compound & space group & system & method & remark & result \\
\hline
Y4AsPSe2 & P2/m & Sb substituting for P, 1 in 4 & r²SCAN & - & lattice constant a 7.086 Å; lattice constant b 4.092 Å; lattice constant c 7.126 Å; mean distance from the doped site to its 6 nearest neighbours 2.972 Å; change in volume per atom 1.873 % \\
IrGe4 & P3121 & Ca_{Ir} defect, site fraction 1/6 & optB88-vdW & - & density of states within about 0.4 eV of the Fermi level 0.318 states/eV per atom \\
GdPt2Ge2 & P4/nmm & - & PET-OMat-S (machine-learned potential) & without LO-TO splitting & highest zone-center phonon 246 cm-1 \\
Pt4Ag(10-11) surface & R-3m & 4.8 Å thick film & r²SCAN & - & density of states within about 0.2 eV of the Fermi level 1.262 states/eV per atom \\
MgMo2Si2 & P4/mbm & - & HSE06 & - & density of states within about 0.4 eV of the Fermi level 0.081 states/eV per atom \\
Pd3Se4 & I41/amd & - & HSE12s & - & density of states within about 0.4 eV of the Fermi level 0.345 states/eV per atom \\
Ba2PtZn3Ga4 & P-4m2 & Ni_{Pt} defect, site fraction 1/4 & HSE06 & - & density of states within about 0.4 eV of the Fermi level 0.406 states/eV per atom \\
InBPSb & P3m1 & - & r²SCAN & - & shear modulus (Hill average) 50.13 GPa; Young's modulus (Hill average) 123.6 GPa; elastic constant C11 148.2 GPa; elastic constant C12 40.84 GPa; elastic constant C13 27.39 GPa; elastic constant C33 210.9 GPa \\